At the transition-state theory with Eckart tunneling on r2SCAN-D4//ωB97X-D3(BJ) level, the gas-phase abstraction Ti(N(CH3)2)2Cl2 + OH → Ti(CH3NCH2)(N(CH3)2)Cl2 + H2O (remark: not checked against measurements; in ωB97M-V at 300 °C it's limited by collisions, so only an upper bound; overstated, as the saddle lies below the reactants) shows a decadic logarithm of the reaction rate constant in cm³ per molecule per second at 100 °C in the high-pressure limit of -9.3, a decadic logarithm of the reaction rate constant in cm³ per molecule per second at 200 °C in the high-pressure limit of -9.2, a decadic logarithm of the reaction rate constant in cm³ per molecule per second at 300 °C in the high-pressure limit of -9.2 and a decadic logarithm of the reaction rate constant in cm³ per molecule per second at 400 °C in the high-pressure limit of -9.1. According to ωB97X-D3(BJ), the entrance-channel complex of the gas-phase MoH2Cl2 + AlH3 → MoH3Cl + AlH2Cl exchange reaction (on the triplet surface) has an Al–Cl distance (bond formed in the reaction) of 3.97 angstrom and a MBO of the Al–Cl bond that forms in the reaction of 0.00. According to r2SCAN+rVV10, a surface Ir atom (bonded to 9 Ir, and to Ti of the adsorbate; 0.1 Å above the adsorbate-free surface's top heavy atom; one of 2 alike) beside the adsorbed product of the step Ti(NMe2)3* → Ti(NMe2)2* + NMe2* (earlier: Ti(NMe2)4 dissociates at its bond to NMe2) on Ir(111) (clean surface) (at a coverage of 0.98/nm²) (remark: the product may have lower forms) has a minimum bond distance r_min(Ir–Ir) of 2.65 angstrom, a longest Ir–Ir bond length of 2.82 angstrom and a bond length between surface Ir and adsorbate Ti of 2.54 angstrom. According to r2SCAN+rVV10, a ferroelectric Pca2_1 Hf0.5Zr0.5O2(001) film sandwiched between Ti-terminated TiN(111) electrodes under short-circuit conditions (8 cation planes thick, ordered alloy, rock-salt TiN strained to fit the film, abrupt single-domain model, polarization counted from cubic fluorite, with Nb in place of all the outermost cations and 1/2 O added for each outermost cation at its top interface, polarized away from the top interface) (remark: not checked against measurements; the film became distorted at an interface; the reference film became distorted at an interface) has a shift in the top-electrode electron injection barrier, referenced to the stoichiometric interface of 0.70 eV. At the BEEF-vdW on rev-vdW-DF2 geometries level, an ordered monolayer of the carboxylic acid C9H18O2 (R-COOH → RCOO* + ½ H2, R = octyl) on tetragonal W2N of β-Mo2N type, bare (001) surface (coverage 3.64 molecules nm⁻², 2 per surface cell) (remark: this kind of calculation missed its lab check; such changes were mostly too negative) shows a work function change upon coating of -1.27 eV. According to HSE06, S on O's site next to interstitial Na in α-quartz SiO2 [P3221] (charge 0, spin 1/2, about C1 symmetry) has an integrated spin density summed over all Na sites of 0.00 electrons, an integrated spin density summed over all O sites of 0.34 electrons, an integrated spin density summed over all S sites of 0.03 electrons and an integrated spin density summed over all Si sites of 0.63 electrons. According to rev-vdW-DF2, SiH3SiHSiH3 adsorbed on the CH2CHCH2-precovered (1.7 nm⁻²), Ni/Si-terminated NiSi(111) surface (surface cell area 1.16 nm²) (remark: this method missed its lab check on clean surfaces) has a formation energy with SiH4(g) and H2(g) as reference states of -1.18 eV and a change in adsorption energy relative to the clean surface (positive = weaker binding) of -0.01 eV. According to ωB97M-V/SMD//B3LYP-D4, Sc silicate Sc-O scission by HF with H3O⁺ (aqueous, cluster model Sc(OH)2(H2O)-OSi(OH)3) (via initial addition of the incoming ligand to the metal, 1 M etchant as a preformed complex, 3 added explicit waters) (remark: this method missed its lab check; includes the metal's uptake of water; the metal may hold too few waters; forms with a further bridge, which can be much lower, were left out) has a ΔE_elec of the reactant complex vs. separated reactants of -214.6 kJ mol⁻¹, an electronic energy of the first transition state (Sc-F bond formation) relative to the separated reactants of -199.8 kJ mol⁻¹, an electronic energy change from the separated reactants to the first intermediate (metal bearing a new group other than water, bond still intact) of -252.1 kJ mol⁻¹, a ΔE_elec of transition state TS2 (2-fold H transfer) vs. separated reactants of -187.1 kJ mol⁻¹, an electronic energy, with respect to the isolated reactants, of the second intermediate with the bond unbroken and a new group other than H2O bound to the metal centre of -215.2 kJ mol⁻¹ and a relative electronic energy of TS3 (Sc-O scission, separated reactants set to zero) of -192.5 kJ mol⁻¹. According to r2SCAN on HSE06 geometries, a substitutional W impurity at the Hf site adjacent to a Zr vacancy in ordered Hf0.5Zr0.5O2 [Pc] (polar orthorhombic phase, Hf and Zr in alternate (001) planes, charge -1, spin 1/2, about C1 symmetry, nucleus: O with 2 Hf at 2.16 to 2.29 Å, 2 Zr at 2.18 to 2.27 Å and 1 O at 2.22 Å, 2.22 Å from the atom with the most spin) (remark: this charge is never the stable one; in a test radical the isotropic part was over 25% off the all-electron value) has a ¹⁷O Fermi contact term of -56.2 MHz and an axial component of the ¹⁷O hyperfine tensor, (A∥ − A_iso)/2 of -29.7 MHz. At the LAK on r2SCAN geometries level, an In atom (bonded to 5 O; 2.85 Å from the defect) at an O vacancy holding one H (charge -1; as H on metal; the missing O was bonded to 3 In and 1 Ga; nearest metals In at 2.2 Å, In at 2.6 Å, Ga at 2.7 Å, In at 2.8 Å and In at 3.3 Å) in amorphous In-Ga-Zn oxide (In:Ga:Zn = 5:1:6) (remark: such values missed their lab check, which had only other elements; a learned potential made the glass; it may ionize in a larger cell; metals trap two of the electrons, and in HSE06 such forms are almost never as stable as charge +1) shows a C_Q (e²qQ/h) of ¹¹⁵In of 146 MHz. At the r2SCAN level, an O atom (bonded to 2 In and 2 Zn; 2.94 Å from the defect) at an O vacancy with one H 2.2 Å away (charge -1; as H on metal; the missing O was bonded to 1 Ga and 2 Zn; the metals nearest to the vacant site are In at 1.6 Å, In at 1.8 Å, Ga at 2.5 Å, Zn at 2.6 Å and Zn at 3.2 Å) in amorphous In-Ga-Zn oxide (In:Ga:Zn = 2:1:3) (remark: not checked against measurements; a learned potential made the glass; the structure isn't a minimum in HSE06; metals trap two of the electrons, and in HSE06 such forms are almost never as stable as charge +1; includes a lasting rearrangement of the glass; without the cell's charged background, about 0.2 eV higher per unit of positive charge; with the core hole its sign may differ) shows an initial-state contribution to the O 1s binding energy shift from the average over O atoms in the defect-free film of 0.14 eV and an O 1s binding energy shift without final-state effects, relative to the same atom in the absence of the defect of 0.12 eV. According to binary-encounter-Bethe (BEB) theory on G0W0 levels//ωB97X-D3(BJ), gaseous RhCp(PF3) (name: (cyclopentadienyl)(trifluorophosphine)rhodium) (remark: not checked against measurements; a ground state's spin is unsure) has a peak total electron-impact ionisation cross-section of 25.1 Å² and an electron energy E_max at peak ionization cross section of 81 eV. According to harmonic transition-state theory on RPBE//rev-vdW-DF2, the elementary step CH3OH* → CH3O* + H* on CO-covered Mo(321) with 9.0 preadsorbed CO per nm² (surface cell area 1.11 nm²) (remark: the layer has a lower arrangement that the search missed; the layer rearranges into a higher form than its reference, and a lower one may exist; the search may have missed a lower arrangement of the layer) has a log₁₀ of the forward rate constant k_f (s⁻¹) at 200 °C of 6.2, a log₁₀ of the forward rate constant k_f (s⁻¹) at 300 °C of 7.4 and a log₁₀ of the forward rate constant k_f (s⁻¹) at 400 °C of 8.3. According to r2SCAN, a substitutional Pb impurity at the Cd site in sphalerite-type cadmium telluride (charge 0, atom: Cd with 4 Te at 2.83 to 2.84 Å, 4.7 Å from the defect) has a ground-state partial charge on cadmium from Bader analysis of 0.59 e and a Bader charge difference Δq of Cd (defective minus pristine crystal) of -0.01 e. At the rev-vdW-DF2 level, a bilayer of GaSe-type Ga2SSe (Se-Ga-Ga-S from the bottom) on SnS2 in AbC BccB stacking (sites lettered from the bottom, anions in capitals, strained to a common lattice) (remark: not checked against measurements; sensitive to the choice of valence shells) shows an energy relative to AbC AbbA stacking of 2.68 meV per unit cell and an interlayer spacing d (between the facing atomic planes) of 3.109 angstrom. According to PBEsol, AlN (wurtzite), B content 8.33% and Gd content 8.33% of cation sites (zero pressure, single Al40B4Gd4N48 SQS realization, uniform (no nucleation or domain walls) switching through the layered hexagonal structure) (remark: not checked against measurements) has a polarization switching barrier of 250.1 meV per formula unit and a total energy change on polarization reversal with the dopant configuration frozen of -8.6 meV per formula unit. According to LDA on r2SCAN+rVV10 geometries, a free-standing (001) slab of polar orthorhombic (Pca21) Hf0.5Zr0.5O2 with 6 cation layers (c-axis polar, Hf and Zr planes alternating, (1×2) cell, 2 OH⁻ adsorbed at the positive polar face and 2 H⁺ at the negative polar face, 2 Ga substituted for Hf and 1 O vacancy in each 53 Å² cell, dopants in the first cation layer of the negative polar face) (remark: the same calculation in r2SCAN+rVV10 missed its lab check; includes a lasting rearrangement of the host; the doped film is only metastable with the dopants in the middle; includes a lasting rearrangement of the host with the dopants in the middle; includes a rearrangement of a face with the dopants in the middle) has a Ga segregation energy relative to the film centre, negative when favourable of -0.887 eV per Ga. At the r2SCAN level, an O atom (of a hydroxyl; neighbours In at 2.17 Å (which has 5 O), In at 2.33 Å (6 O), In at 2.43 Å (5 O); H at 0.995 Å; 1.0 Å from the defect) at interstitial H (charge -1; as a hydroxyl; nearest metals In at 2.5 Å, In at 2.6 Å, In at 2.8 Å, In at 2.8 Å and In at 3.0 Å) in amorphous In2O3 (remark: not checked against measurements; a learned potential made the glass; it may ionize in a larger cell; metals trap two of the electrons, and in HSE06 such forms are almost never as stable as charge +1; includes a lasting rearrangement of the glass; without the cell's charged background, about 0.2 eV higher per unit of positive charge; with the core hole its sign may differ) shows an initial-state contribution to the O 1s binding energy shift from the average over O atoms in the defect-free film of 0.50 eV and an O 1s binding energy shift without final-state effects, relative to the same atom in the absence of the defect of 1.17 eV. According to r2SCAN, a substitutional Hf impurity at the Al site adjacent to an O vacancy in sapphire (alumina) (lowest formation energy configuration for each q) (remark: not checked against measurements) has a relaxation volume ΔV_rel of the 0 charge state of 7.5 Å3. According to r2SCAN+rVV10, Cl2 adsorbed on bare monoclinic HfO2(001) (coverage 0.95 per nm², intact) (remark: partly dissociated, with a bond stretched by over 18%; the surface is metastable, as it has a lower form; at best metastable, as a reacted form is lower in r2SCAN+rVV10; a bond of the surface opens) has a deformation energy of the substrate of 1.33 eV, a distortion energy of the adsorbate, E_dist,ads of 0.89 eV, an adsorbate-surface interaction energy E_int at the adsorbed geometry of -3.23 eV, a nonlocal correlation contribution to the adsorption energy (dispersion) of -0.26 eV, a change in zero-point energy upon adsorption of 0.04 eV and a highest harmonic ν̃ of the adsorbate of 381 cm⁻¹. At the HSE06 level, a substitutional C impurity at the N site adjacent to a substitutional P impurity at the Si site in sinoite (disilicon dinitride oxide) (charge -1, spin 1/2, about C1 symmetry, nucleus: Si with 1 O at 1.63 Å and 3 N at 1.71 to 1.74 Å, 3.0 Å from the atom with the most spin) (remark: this charge is never the stable one; the isotropic part lacks core polarization) shows a smallest-magnitude principal value of the ²⁹Si hyperfine tensor of -24.2 MHz, a ²⁹Si A-tensor principal component of second-largest magnitude of -24.6 MHz and a largest-magnitude principal value of the ²⁹Si hyperfine tensor of -30.1 MHz. At the HSE06 on r2SCAN+rVV10 geometries level, α-In2Se3-type AlInS3 QL, atomic order S-Al-S-In-S (bottom first) (relaxed starting from the polar arrangement, bottom metal 4-fold, top metal 6-fold coordinated) (remark: not checked against measurements; another form is lower than the polar one) shows a theoretical band gap of 2.51 eV. According to HSE06 on r2SCAN geometries, an O atom (bonded to 3 In and 1 Ga; 3.33 Å from the defect) at an O vacancy with one H 3.3 Å away (charge -1; as H on metal; the missing O was bonded to 2 Ga and 1 Zn; the metals nearest to the vacant site are Ga at 1.6 Å, In at 2.0 Å, Ga at 2.2 Å, Zn at 3.3 Å and In at 3.7 Å) in amorphous oxide with a metal composition of In:Ga:Zn = 10:1:1 (remark: such values missed their lab check; a learned potential made the glass; it may ionize in a larger cell; metals trap two of the electrons, and in HSE06 such forms are almost never as stable as charge +1; includes a lasting rearrangement of the glass) has an electric quadrupole coupling constant C_Q of the O-17 nucleus of -2.21 MHz. According to HSE06 on r2SCAN geometries, the recoil ejection of SiO2(OH)2 from the surface of 2×1-reconstructed Si0.5Ge0.5(100) with one H on each dimer atom, modified by adding O at 13.1 per nm² (kick along the outward normal to the group SiO2(OH)2 as a whole with ligands that it shared with its neighbours, which has 1 O-Ge and 1 O-Si bonds to the surface and whose Si lies 1.80 Å below the highest atom, 1.22 nm² cell at 0 K) (remark: not checked against measurements) has an unrelaxed removal energy of neutral SiO2(OH)2 (all atoms fixed) of 10.21 eV.